First-principles data

Compound, Symmetry, System, Theory, Calculated Eg [eV]
cubic La3Sn(111), Pm-3m, 11.7 Å slab, PBE, 0.00